First-principles data

Formula; Space group; System; Method; Remark; Result; observed
MnNi2Ga; P4/mmm; -; PBEsol+DMFT; -; "largest lasting moment of a d shell in the paramagnet 3.501 μB; largest instantaneous moment of a d shell 3.657 μB"; -
MgZnO2; P-3m1; at 10 GPa; PET-OMat-S+D3(BJ) (machine-learned potential); -; volume 9.2 Å³/atom; -
BaLaZn4; P6/mmm; -; BLYP; -; calculated band gap 0.00 eV; -
LaYSnSe; R3m; -; DFT-r2SCAN; doubtful; "resistivity from phonons at 300 K (in the basal plane) 47.46 μΩ cm; resistivity from phonons at 300 K (along c) 62.60 μΩ cm; electron-phonon coupling constant λ 0.187; electrons' mean free path at 300 K 10.43 nm"; -
delta-GaSe; P63mc; +2% uniaxial strain along [11-20], other dimensions held; CHGNet 0.3.0+D3(BJ) (machine-learned potential); without LO-TO splitting; highest zone-center phonon 195 cm-1; unstrained GaSe (ε, P-6m2): highest zone-centre phonon 308 cm⁻¹ (298 K, A1' mode, Raman)
Be2SnSiAs4; I-4; +0.8% biaxial strain in the (110) plane; PET-OMat-S (machine-learned potential); without LO-TO splitting; highest zone-center phonon 532 cm-1; -
Li2TlAsSe4; I-42m; -; DFT-HSE06; -; calculated band gap 1.55 eV; -
ordered PtSi0.75Ge0.25; Pm; -; optB88-vdW; -; density of states within about 0.2 eV of the Fermi level 0.254 states/eV per atom; -
CuAsS2; Pnma; with the lattice vectors of CuSbS2; HISS; -; calculated band gap 0.80 eV; -
MgS2; Pa-3; +2% isotropic strain within the (001) plane; DFT-r2SCAN; -; "density 2.522 g/cm³; mean distance to the nearest neighbour 2.252 Å; shortest distance from Mg to its first shell of neighbours 2.572 Å; longest distance from Mg to its first shell of neighbours 2.639 Å; strain normal to the (001) plane -1.151 %"; -
RbLi2InBr5Cl; P1; at 4 GPa; PET-OMAD-S (machine-learned potential); -; volume 25.8 Å³/atom; -
Sc6HfZrCu4; I4/mmm; -; DFT (LDA); -; density of states within about 0.4 eV of the Fermi level 1.048 states/eV per atom; -
MgBeZn2S4; P3m1; -; LC-ωPBE; -; volume 18.6 Å³/atom; -
PbSiO4; P2221; -; DFT-HSE06; -; formation energy -1.69 eV/atom; -
Zr3TiFe2Al6; R3m; -; PET-OMat-S (machine-learned potential); -; "transverse speed of sound in a polycrystal 3.714 km/s; elastic Debye temperature 482.8 K"; -
La4RuAu; Cmmm; -; HSEsol; -; density of states within about 0.2 eV of the Fermi level 0.979 states/eV per atom; -
Nb3W5; Im-3m; -; DFT (LDA); -; density of states within about 0.2 eV of the Fermi level 0.430 states/eV per atom; -
Al6P5As; P-4m2; -; PET-OMAD-S (machine-learned potential); -; volume 20.8 Å³/atom; -
Ca3In2Sn; Cmmm; -; DFT-PBEsol; -; volume 27.3 Å³/atom; -
Ag2CuAsS4; I-4; -; DFT-r2SCAN; -; "lowest optical phonon at the zone centre (negative if imaginary) 19.78 cm⁻¹; mean lattice thermal conductivity at 300 K 0.539 W/(m K); lattice thermal conductivity across the c axis at 300 K 0.577 W/(m K); lattice thermal conductivity along the c axis at 300 K 0.464 W/(m K); mean lattice thermal conductivity at 300 K with a single isotope of each element 0.540 W/(m K)"; -
MoSTe; C2/m; -; rVV10; without LO-TO splitting; highest zone-center phonon 344 cm-1; -
W2Cu; P-3m1; -; EAM (force field); without LO-TO splitting; highest zone-center phonon 237 cm-1; -
NaAgF2; P63/mmc; -; PET-MAD-S 1.6 (machine-learned potential); -; lowest optical phonon at the zone centre (negative if imaginary) 51.52 cm⁻¹; -
FrCdCl3; Pm-3m; -; PBEsol+D3(BJ)+SOC; -; volume 27.5 Å³/atom; -
Heusler NbCo2Al; Fm-3m; -; BEEF-vdW; -; volume 13.3 Å³/atom; -
InGaAlVAs4; Pm; uniaxial strain ε = +0.8% along [100]; r2SCAN+D3(BJ); -; volume 24.1 Å³/atom; -
Sr2Ru; Fm-3m; -; OFR2; -; volume 30.8 Å³/atom; -
FePd; I41/amd; +1% biaxial strain in the (001) plane; DFT-r2SCAN; doubtful; lowest optical phonon at the zone centre (negative if imaginary) -219.7 cm⁻¹; -
LaScAs; P4/nmm; -; MACE-MPA-0 (machine-learned potential); -; bulk modulus 58 GPa; -
W2Mo; P4/mmm; -; SCAN; -; volume 15.6 Å³/atom; -
TiRuIrPt; Pmmm; -; BEEF-vdW; -; volume 14.7 Å³/atom; -
YLiAu4; R3m; with the lattice vectors of YPdAu4; WC; -; density of states within about 0.2 eV of the Fermi level 0.430 states/eV per atom; -